DFT results

Within DD-r2SCANH, CdIn₂PbCl₆ (space group R3) is found to have a theoretical smallest direct gap of 4.707 eV.

Nb2ReZn (space group P4/mmm) was studied in HSEsol (remark: without LO-TO splitting), where its highest zone-center phonon frequency equals 248 cm-1.

Experimentally, unstrained YVO4 (tetragonal, I41/amd) has a refractive index of 2.1 (single crystal, average index). Within HSE06+BSE, wakefieldite (yttrium vanadate) (-4.5% biaxial strain in the (001) plane, other dimensions held) is found to have a binding energy of the lowest direct exciton of 0.796 eV and a refractive index at 589 nm with excitons of 2.149.

Within r2SCAN, KMgAsCl₆ (space group P312) is found to have a density of 2.305 g/cm³, a mean distance to the nearest neighbour of 2.576 Å, a lattice constant a of 6.493 Å, a lattice constant c of 6.926 Å and a mean distance from the As site to its 6 nearest neighbours of 2.510 Å.